Simulation summary

* BiGaTeO6 (P312): r2SCAN meta-GGA (remark: without LO-TO splitting) ω_max(Γ) 705 1/cm
* BaBPO5 (P3_121): r2SCAN meta-GGA (remark: without LO-TO splitting) ω_max(Γ) 1193 1/cm
* SnO (P2_12_12_1): r2SCAN meta-GGA (remark: without LO-TO splitting) ω_max(Γ) 594 1/cm
* AgPdF6 (Cc): r2SCAN meta-GGA (remark: without LO-TO splitting) ω_max(Γ) 620 1/cm
* Cs2TiCl6 (Fm-3m): r2SCAN+rVV10 (remark: without LO-TO splitting) ω_max(Γ) 326 1/cm
* Rb3In(IO3)6 (P-1): r2SCAN meta-GGA (remark: without LO-TO splitting) ω_max(Γ) 827 1/cm
* Zn2Ti3O8 (C2/m): r2SCAN meta-GGA (remark: without LO-TO splitting) ω_max(Γ) 716 1/cm
* CoC4N6 (Pnnm): r2SCAN meta-GGA (remark: without LO-TO splitting) ω_max(Γ) 2332 1/cm